wurtzite GaN, gallium–nitrogen divacancy (VGa–VN), charge +2, spin 1, about Cs symmetry, nucleus: Ga with 4 N at 1.89 to 1.98 Å, 3.29 Å from the atom with the most spin, mean of 2 alike by HSE (remark: the isotropic part lacks core polarization) -> smallest-magnitude principal value of the ⁶⁹Ga hyperfine tensor -9.82 MHz, intermediate-magnitude principal value of the ⁶⁹Ga hyperfine tensor -10.5 MHz, ⁶⁹Ga principal hyperfine coupling constant (largest in magnitude) -11.0 MHz